First-principles data

Q: What does HISS give for the (10-10) surface plane of hexagonal U3O8 (11.7 Å thick film)?
A: The net moment is 0.18 μB per atom.

Q: What does HSE06 give for the (100) surface of CoIn5 in I4/mcm (3.5 Å film) (remark: doubtful)?
A: The net moment is 0.25 μB per atom.

Task: estimate the vdW-DF2 result for Sc3CoIn2 in P4/mmm, no. 123.
Answer: net moment 0.08 μB per atom

Q: What does PBEsol give for Ti2RuRhCo2Al2 in P-4m2, no. 115?
A: The net moment is 0.00 μB per atom.

Task: estimate the r2SCAN result for the (11-20) surface plane of RuCo5Ni in R3m, no. 160 (6.3 Å thick film).
Answer: net moment 1.53 μB per atom

Q: What does rev-vdW-DF2 give for HfZrTiVTe8 in Cm?
A: The net moment is 0.11 μB per atom.

Task: estimate the r2SCAN+D3(BJ) result for a sheet of Eu3Bi2S4F4 in I4/mmm, no. 139 (thickness 1 layer).
Answer: net moment 1.59 μB per atom

Task: estimate the LDA result for the (11-20) surface of Mn2ZnC in R3m (8.4 Å film).
Answer: net moment 0.85 μB per atom

Task: estimate the PBEsol result for WCrO4 in Cmmm, no. 65 (remark: not the ground state).
Answer: net moment 0.53 μB per atom

Task: estimate the r2SCAN result for TmVO4 in I41/a.
Answer: net moment 0.33 μB per atom

Task: estimate the r2SCAN result for the (100) surface plane of NpPd2Ge2 in I4/mmm, no. 139 (6.2 Å thick film).
Answer: net moment 0.89 μB per atom

Task: estimate the PBEsol result for Heusler NbCo2Al in Fm-3m, no. 225.
Answer: net moment 0.50 μB per atom
As measured, it has a saturation moment per atom of 0.338 μB (L2_1).